Simulation summary

crystal  measured  theory  calculated electronic band gap [eV]
NiAs-type MoN  MoN (phase not stated): band gap = 0 eV (a metal, no gap)  HSE12  0.00